Crystal & System & Method & Remark & Result \\
\hline
amorphous TiO2 with 4.1 OH per nm² & reaction [C6H6N]* + MoCl5 → Cl* + [C6H6N]MoCl4 at a full inhibitor layer of aniline (bound by aniline + OH* → C6H6N* + H2O; 2.7 per nm²), 1.46 nm² cell & optB88-vdW//r2SCAN+rVV10 & not checked against measurements; in the adsorbed product the ligand only bridges to the surface; one patch of a glass that a learned potential made & adsorbed-product state energy with respect to the isolated reactants -1.61 eV \\
adsorbate-free, TiO$_2$-terminated (001) slab of tetragonal SrTiO$_3$ & etch step COF2(g) → COF (on 1 O and 1 Ti) + F (on 1 Ti) (COF2 breaking its C-F bond), in-plane supercell area: 1.21 nm2 & RPBE//r2SCAN+rVV10 & not checked against measurements & ΔE from the separated reactants to the product -2.01 eV \\
*CH$_2$NH → *CHNH + *H over W(110) & - & r2SCAN+rVV10//rev-vdW-DF2 & not checked against measurements & reaction energy for separately adsorbed reactants and products -0.85 eV \\
the reaction Ti(CH3CH(CH3)O)4* → Ti(CH3CH(CH3)O)3* + CH3CH(CH3)O* on N/Ti-terminated TiN(100) & - & rev-vdW-DF2 & this method puts whole depositions too far uphill & reaction energy for separately adsorbed reactants and products 1.26 eV \\
reaction Al(dmap)Cl* → Al(dmap)* + Cl* on Al/Ni-terminated NiAl(110) & dmap: 1-dimethylamino-2-propoxide & rev-vdW-DF2 & this method puts whole depositions too far uphill & reaction energy for separately adsorbed reactants and products 0.91 eV \\
amorphous HfO2 with 6.7 OH per nm² & reaction O-H* + Ru(tmm)(CO)3 → O-Ru(CO)3(tmm·H)* (Ru(tmm)(CO)3 = tricarbonyl(trimethylenemethane)ruthenium), 1.19 nm² cell & HSE06-D3(BJ)//r2SCAN+rVV10 & not checked against measurements; one patch of a glass that a learned potential made & adsorbed-product state energy with respect to the isolated reactants -0.58 eV \\
reaction Pt(CH3)3(Cp)* → Pt(CH3)2(Cp)* + CH3* on Si-terminated PtSi(011) (axes b < a < c) & - & optB88-vdW//rev-vdW-DF2 & this method puts whole depositions too far uphill & reaction energy for separately adsorbed reactants and products -2.93 eV \\
dissociation of adsorbed Al(CH$_3$CH(CH$_2$)CH$_3$)(Me-amd) into Al(CH$_3$CH(CH$_2$)CH$_3$)* and Me-amd* on Al/Rh-terminated RhAl(110) & Me-amd: N,N'-dimethylacetamidinate & r2SCAN+rVV10//rev-vdW-DF2 & this method puts whole depositions too far uphill & reaction energy for separately adsorbed reactants and products 0.23 eV \\